{"formula": "Mg2AuI5", "sg": "C2/m", "xc": "HSE06", "computed bandgap [eV]": 3.5}
{"formula": "VNi3", "sg": "P21/m", "xc": "r2SCAN", "total magnetic moment per atom [μB per atom]": 0.0}
{"formula": "Lu3Hf2N4", "sg": "P-3m1", "xc": "r2SCAN", "computed bandgap [eV]": 0.0}
{"formula": "Ag2CdSnSe3S", "sg": "Cm", "xc": "r2SCAN+rVV10", "formation energy of the most stable exchange antisite pair [eV]": 0.16}